First-principles data

the reaction IrCp(CO)2* → Ir(cyclo[CCHCHCHCH])(CO)2* + H* on Ir(111) was studied in r2SCAN+rVV10//rev-vdW-DF2 (remark: the same calculation in rev-vdW-DF2 missed its lab check; an adsorbate's ring lies on the surface, and has nearly left its metal), where its activation energy from the adsorbed reactant equals 0.62 eV.
Within r2SCAN+rVV10, a free-standing (100) film of 6 cation layers cut from polar orthorhombic (Pca21) HfO2 (polar axis c, with 2 HCl taken up on each face per 25 Å² cell) (remark: not checked against measurements; the bare film is only metastable) is found to have a mean HCl uptake energy per molecule, relative to the adsorbate-free film (negative if downhill) of -1.552 eV.